First-principles data

[r2SCAN+rVV10] TaRu(111) [P4/mmm] on Zr₅Te₄(110) [I4/m]: work of separation W_sep = 2.47 J m-2, shortest interatomic distance across the interface = 2.53 Å, contact potential difference = 0.92 eV